r2SCAN+rVV10 gives sodium zinc phosphide (NaZnP<sub>7</sub>) (P1) a volume of 20 Å³ per atom.